Calculated properties

TaSi2 (P6222), 0.2 at.% Si-rich / PBEsol + transition-state theory with r2SCAN vibrations (remark: the same calculation in r2SCAN missed its lab check on diffusion in compounds; a lower path may exist) / Ea of Ta net-transport diffusivity (not tracer) at 300 °C, ∥ c: 4.51 eV / log₁₀ of the c-axis Ta diffusivity for net mass transport (not the tracer diffusivity) in cm²/s at 100 °C: -64.9 / log₁₀ of the c-axis Ta diffusivity for net mass transport (not the tracer diffusivity) in cm²/s at 300 °C: -43.5 / log₁₀ of the c-axis Ta diffusivity for net mass transport (not the tracer diffusivity) in cm²/s at 400 °C: -37.6